First-principles data

| formula | space group | method | result |
|---|---|---|---|
| C₁₀H₁₃Cl₂NO₄ | P-1 | r²SCAN+rVV10 | nearest neighbours (H–O) 0.99 Å; nearest neighbours (H–N) 1.04 Å; nearest neighbours (C–H) 1.09 Å; nearest neighbours (C–O) 1.22 Å; nearest neighbours (C–C) 1.36 Å; nearest neighbours (C–Cl) 1.72 Å |
| V₆CoIr₅ | C2/m | r2SCAN meta-GGA | nearest neighbours (V–Co) 2.42 Å; nearest neighbours (V–Ir) 2.49 Å; nearest neighbours (V–V) 2.58 Å |
| Pu₃As₂O₂ | C2/m | r2SCAN meta-GGA | nearest neighbours (Pu–O) 2.27 Å; nearest neighbours (Pu–As) 2.85 Å |
| SrMg₆Ag₄ | P-6m2 | r2SCAN meta-GGA | nearest neighbours (Mg–Ag) 2.73 Å; nearest neighbours (Sr–Mg) 3.58 Å |
| Mg₃AuAl₃Ge₂ | P-62m | r2SCAN meta-GGA | nearest neighbours (Al–Ge) 2.58 Å; nearest neighbours (Au–Al) 2.64 Å; nearest neighbours (Mg–Au) 2.75 Å |
| RbNaFe2I8 | P-3 | r²SCAN+U+rVV10 | nearest neighbours (Fe–I) 2.55 Å; nearest neighbours (Na–I) 3.14 Å; nearest neighbours (Rb–I) 4.17 Å |
| Ba₅BiAs₂ | I4/mcm | r²SCAN+rVV10 | nearest neighbours (Ba–As) 3.21 Å; nearest neighbours (Ba–Bi) 3.87 Å |
| Ag₃Ga₅ | Pmm2 | r2SCAN meta-GGA | nearest neighbours (Ga–Ga) 2.82 Å; nearest neighbours (Ag–Ga) 2.85 Å |
| Ag₂HfF₆ | P2₁/c | r2SCAN meta-GGA | nearest neighbours (Hf–F) 2.00 Å; nearest neighbours (Ag–F) 2.39 Å |
| Ba8Bi3PI4 | R-3m | r²SCAN+rVV10 | nearest neighbours (Ba–P) 3.27 Å; nearest neighbours (Ba–Bi) 3.42 Å; nearest neighbours (Ba–I) 3.68 Å |
| Sc₆Ir₅Pd | Cmmm | r2SCAN meta-GGA | nearest neighbours (Sc–Ir) 2.78 Å; nearest neighbours (Sc–Pd) 2.80 Å |
| RbNaMgTe₂ | I-4m2 | r²SCAN+rVV10 | nearest neighbours (Mg–Te) 2.91 Å; nearest neighbours (Na–Te) 2.91 Å; nearest neighbours (Rb–Te) 3.96 Å |